## Ti3W3Al2(10-10) (R32, no. 155), 4.1 Å thick layer
r²SCAN results
mean distance to the nearest neighbour: 2.529 Å
distance between the film's outermost nuclei: 2.837 Å
shortest distance between two atoms: 2.457 Å

## Tl2MnCl2Br4(101) (I4/mmm, no. 139), 17.1 Å thick layer
HSE06 results
mean distance to the nearest neighbour: 2.594 Å
distance between the film's outermost nuclei: 14.83 Å
shortest distance between two atoms: 2.253 Å